formula  space group  method  ρ [g/cm3]  energy above the convex hull of competing phases [meV atom⁻¹]  cohesive energy of the solid [eV atom⁻¹]
MgCr3HfN5  P21/m  r²SCAN  7.34  23  5.41